Simulation summary

(110) AuSb surface in #225, thickness t = 8.0 Å by HSE12s -> E_vac − EF 4.76 eV
(101) Sc3CuAl2 surface in #123, thickness t = 6.1 Å by HSE -> E_vac − EF 3.88 eV
(010) La3Au4Sn2 surface in #12, thickness t = 7.0 Å by GGA-PBEsol -> E_vac − EF 3.77 eV
(100) MgSc2Au2 surface in #127, thickness t = 19.1 Å by MS-B86bl -> E_vac − EF 3.44 eV
(110) Ti4FeZn surface in #123, thickness t = 8.3 Å by GGA-PBEsol -> E_vac − EF 4.19 eV
(111) L12 PuPd3 surface in #221, thickness t = 9.3 Å by vdW-DF-cx -> E_vac − EF 4.22 eV
(11-20) Nb4AlGeC2 surface in #187, thickness t = 4.7 Å by r2SCAN+D3(BJ)-ATM -> E_vac − EF 3.87 eV
AsP5, tellurium-on-phosphorus substitution (Te_P) (site 2 of 5) in a sheet, site fraction 1/25 by TASK (remark: doubtful) -> E_vac − EF 3.86 eV
(010) Hf2TiN surface in #71, thickness t = 4.1 Å by vdW-DF2 -> E_vac − EF 3.03 eV
GeSb2Te4 in #160, two-dimensional crystal, 2-layer stack by rev-vdW-DF2 (remark: doubtful) -> E_vac − EF 5.28 eV
(10-10) LaScPt2Ge2 surface in #164, thickness t = 15.1 Å by GGA-PBEsol -> E_vac − EF 4.71 eV
(010) WHg2TlF6 surface in #71, thickness t = 7.8 Å by r2SCAN+SOC -> E_vac − EF 3.92 eV